[DD-RSH-CAM] Ca5B3O9F (Cm, no. 8), at p = 8 GPa: theoretical band gap = 8.79 eV
[HSE06] B7NAs6 (I-4m2, no. 119): theoretical band gap = 0.94 eV
[BLYP] NbVW (P4/nmm): theoretical band gap = 0.00 eV
[DD-RSH-CAM] AlB5N6 (P3m1): theoretical band gap = 5.63 eV
[OFR2] LiAuTe2 (P3m1): theoretical band gap = 0.00 eV
[mBEEF] Rb2VCl3F (Immm, no. 71), uniaxial strain ε = +2.4% along [001] (remark: not the ground state): theoretical band gap = 1.40 eV
[RS-DDH+SOC] TlInCd2F4Cl2 (I4mm, no. 107), at p = 1 GPa: theoretical band gap = 3.38 eV
[HISS+SOC] Cs2KAc3Te6 (C2/m, no. 12): theoretical band gap = 2.43 eV